DFT results

WMoPtAl intermetallic [F-43m, no. 216] / DFT-PBEsol / density of electronic states g(E) within roughly 0.2 eV on either side of the Fermi level: 0.769 states/eV per atom / ⟨v_F⟩: 3.357 10⁵ m/s / shear modulus (VRH average): 63.23 GPa / polycrystalline Young's modulus (Hill): 174.7 GPa / elastic stiffness constant C11: 290.3 GPa / elastic stiffness constant C12: 224.4 GPa
Mg2ScPd intermetallic [F-43m, no. 216] / r2SCAN+SOC / density of electronic states g(E) within roughly 0.2 eV on either side of the Fermi level: 0.772 states/eV per atom / ⟨v_F⟩: 3.823 10⁵ m/s
TiZrAs2O [C2/m, no. 12] / r2SCAN+D3(BJ) / density of electronic states g(E) within roughly 0.2 eV on either side of the Fermi level: 0.190 states/eV per atom
Heusler InPd2Sc / DFT-PBEsol / density of electronic states g(E) within roughly 0.2 eV on either side of the Fermi level: 0.495 states/eV per atom / ⟨v_F⟩: 6.442 10⁵ m/s / direction-averaged Drude plasma frequency: 5.759 eV / directionally averaged resistivity–mean free path product: 9.896 10⁻¹⁶ Ω m²
BaCaCuAl intermetallic [R3m, no. 160] / DFT-r2SCAN / density of electronic states g(E) within roughly 0.2 eV on either side of the Fermi level: 0.835 states/eV per atom / ⟨v_F⟩: 3.122 10⁵ m/s / direction-averaged Drude plasma frequency: 2.945 eV / intraband plasma energy for polarisation parallel to the basal plane: 3.078 eV / unscreened plasma frequency along c: 2.659 eV / directionally averaged resistivity–mean free path product: 25.59 10⁻¹⁶ Ω m²
MgNi intermetallic [P4/mmm, no. 123] / DFT (LDA) / density of electronic states g(E) within roughly 0.2 eV on either side of the Fermi level: 0.344 states/eV per atom / ⟨v_F⟩: 6.338 10⁵ m/s
LaTiNiAs2 (lanthanum titanium nickel arsenide) [I-4m2, no. 119], on the lattice of SrTiNiAs2 / optB86b-vdW / density of electronic states g(E) within roughly 0.2 eV on either side of the Fermi level: 1.024 states/eV per atom
Mo2IrRh intermetallic [P4/mmm, no. 123], +0.8% biaxial strain in the (001) plane / DFT-HSE06 / density of electronic states g(E) within roughly 0.2 eV on either side of the Fermi level: 0.393 states/eV per atom / ⟨v_F⟩: 8.745 10⁵ m/s / strain energy: 3.648 meV per atom / half-trace of the in-plane stress tensor (compression negative): 4.890 GPa
Zr3AlC [Pm-3m] / N12 / density of electronic states g(E) within roughly 0.2 eV on either side of the Fermi level: 0.427 states/eV per atom / shear modulus (VRH average): 102.8 GPa / polycrystalline Young's modulus (Hill): 250.2 GPa / elastic stiffness constant C11: 306.3 GPa / elastic stiffness constant C12: 68.12 GPa / elastic stiffness constant C44: 93.12 GPa
BaSr4Ca intermetallic [P4/mmm, no. 123] / DFT-r2SCAN / density of electronic states g(E) within roughly 0.2 eV on either side of the Fermi level: 1.264 states/eV per atom / shear modulus (VRH average): 5.52 GPa / polycrystalline Young's modulus (Hill): 14.28 GPa / elastic stiffness constant C11: 13.94 GPa / elastic stiffness constant C12: 12.61 GPa / elastic stiffness constant C13: 8.88 GPa
NiAs-type titanium arsenide [P63/mmc, no. 194] / DFT-HSE06 / density of electronic states g(E) within roughly 0.2 eV on either side of the Fermi level: 0.576 states/eV per atom / ⟨v_F⟩: 3.075 10⁵ m/s
YSi [Cmcm], on the lattice of LuSi / LAK / density of electronic states g(E) within roughly 0.2 eV on either side of the Fermi level: 0.444 states/eV per atom / ⟨v_F⟩: 4.844 10⁵ m/s
TiNb [Fd-3m] / r2SCAN+rVV10 / density of electronic states g(E) within roughly 0.2 eV on either side of the Fermi level: 1.872 states/eV per atom / ⟨v_F⟩: 3.372 10⁵ m/s
Ti2ZnGa [I4/mmm] / DFT (LDA) / density of electronic states g(E) within roughly 0.2 eV on either side of the Fermi level: 0.847 states/eV per atom / ⟨v_F⟩: 3.290 10⁵ m/s
NbPt3 intermetallic [P63/mmc, no. 194] / DFT (LDA) / density of electronic states g(E) within roughly 0.2 eV on either side of the Fermi level: 0.633 states/eV per atom
TaPt2 intermetallic [Immm, no. 71] / DFT-PBEsol / density of electronic states g(E) within roughly 0.2 eV on either side of the Fermi level: 0.507 states/eV per atom / ⟨v_F⟩: 6.220 10⁵ m/s / shear modulus (VRH average): 121.7 GPa / polycrystalline Young's modulus (Hill): 319.5 GPa / Poisson's ratio ν_H in the Hill approximation: 0.312 / speed of sound (longitudinal, polycrystalline): 4.686 km s⁻¹
cubic tetranickel nitride, -2.4% biaxial strain in the (001) plane, other dimensions held / DFT-PBEsol / density of electronic states g(E) within roughly 0.2 eV on either side of the Fermi level: 1.553 states/eV per atom / near-E_F spin polarization: -36.74 % / largest local magnetic moment (spin contribution): 0.610 μ_B / strain energy: 21.38 meV per atom / half-trace of the in-plane stress tensor (compression negative): -15.62 GPa
Pt3TeSSe4 [P3m1, no. 156] / rVV10 / density of electronic states g(E) within roughly 0.2 eV on either side of the Fermi level: 0.316 states/eV per atom / shear modulus (VRH average): 29.83 GPa / polycrystalline Young's modulus (Hill): 75.64 GPa / elastic stiffness constant C11: 154.6 GPa / elastic stiffness constant C12: 52.66 GPa / elastic stiffness constant C13: 36.28 GPa
AuAg3 intermetallic [I4/mmm, no. 139], -1% biaxial strain in the (001) plane / DFT (LDA) / density of electronic states g(E) within roughly 0.2 eV on either side of the Fermi level: 0.266 states/eV per atom / ⟨v_F⟩: 12.73 10⁵ m/s
BaRhGa3 intermetallic [I4mm, no. 107] / DFT-r2SCAN / density of electronic states g(E) within roughly 0.2 eV on either side of the Fermi level: 0.558 states/eV per atom / direction-averaged Drude plasma frequency: 4.934 eV / intraband plasma energy for polarisation parallel to the basal plane: 5.411 eV / unscreened plasma frequency along c: 3.804 eV / directionally averaged resistivity–mean free path product: 12.68 10⁻¹⁶ Ω m² / basal-plane resistivity scaling figure of merit (ρ_0λ): 10.30 10⁻¹⁶ Ω m²
P2Te [P21/m, no. 11] / r2SCAN+rVV10 / density of electronic states g(E) within roughly 0.2 eV on either side of the Fermi level: 0.041 states/eV per atom
WZrTe4 [R3m] / DFT-r2SCAN / density of electronic states g(E) within roughly 0.2 eV on either side of the Fermi level: 0.232 states/eV per atom
YRhPtAu intermetallic [Pmmm, no. 47] / MS-B86bl / density of electronic states g(E) within roughly 0.2 eV on either side of the Fermi level: 0.722 states/eV per atom / ⟨v_F⟩: 3.613 10⁵ m/s
B2 MnNi, +1.6% uniaxial strain along [110], other dimensions held / DFT-HSE06 / density of electronic states g(E) within roughly 0.2 eV on either side of the Fermi level: 0.135 states/eV per atom / near-E_F spin polarization: 100 % / largest local magnetic moment (spin contribution): 4.084 μ_B / strain energy: 2.296 meV per atom / uniaxial stress (+ tensile, − compressive): 3.822 GPa
YZrAl6 intermetallic [P-6m2, no. 187] / DFT-HSE06 / density of electronic states g(E) within roughly 0.2 eV on either side of the Fermi level: 0.158 states/eV per atom
Pt3Rh intermetallic [Pm-3m, no. 221], at 2 GPa / HSE12s+SOC / density of electronic states g(E) within roughly 0.2 eV on either side of the Fermi level: 1.232 states/eV per atom
η-Sn4Au [Ccce, no. 68], +1.6% uniaxial strain along [001] / HSE12+SOC / density of electronic states g(E) within roughly 0.2 eV on either side of the Fermi level: 0.373 states/eV per atom / strain energy: 1.460 meV per atom / uniaxial stress (+ tensile, − compressive): 1.235 GPa
CaLa2Te3 (calcium lanthanum telluride) [P-3m1, no. 164], +3.6% shear strain between [0001] and [1-100] / r2SCAN+SOC / density of electronic states g(E) within roughly 0.2 eV on either side of the Fermi level: 0.448 states/eV per atom / strain energy: 5.706 meV per atom / σ_shear: 1.519 GPa
ScCu2Al3 intermetallic [P6/mmm, no. 191] / DFT-HSE06 / density of electronic states g(E) within roughly 0.2 eV on either side of the Fermi level: 0.232 states/eV per atom / shear modulus (VRH average): 77.56 GPa / polycrystalline Young's modulus (Hill): 186.6 GPa / elastic stiffness constant C11: 195.4 GPa / elastic stiffness constant C12: 46.42 GPa / elastic stiffness constant C13: 59.35 GPa
Pb2ZnSe2Te [P-3m1] / DFT-PBEsol / density of electronic states g(E) within roughly 0.2 eV on either side of the Fermi level: 0.040 states/eV per atom / shear modulus (VRH average): 9.44 GPa / polycrystalline Young's modulus (Hill): 26.83 GPa / elastic stiffness constant C11: 63.41 GPa / elastic stiffness constant C12: 55.35 GPa / elastic stiffness constant C13: 46.22 GPa
MgTiCuIn intermetallic [P4mm, no. 99] / DFT-r2SCAN / density of electronic states g(E) within roughly 0.2 eV on either side of the Fermi level: 0.707 states/eV per atom / ⟨v_F⟩: 2.990 10⁵ m/s / direction-averaged Drude plasma frequency: 3.522 eV / intraband plasma energy for polarisation parallel to the basal plane: 3.487 eV / unscreened plasma frequency along c: 3.591 eV / directionally averaged resistivity–mean free path product: 15.17 10⁻¹⁶ Ω m²
L12 Rh3Zr, +1.2% biaxial strain in the (111) plane / SCAN / density of electronic states g(E) within roughly 0.2 eV on either side of the Fermi level: 0.821 states/eV per atom / ⟨v_F⟩: 4.574 10⁵ m/s / strain energy: 6.461 meV per atom / half-trace of the in-plane stress tensor (compression negative): 5.683 GPa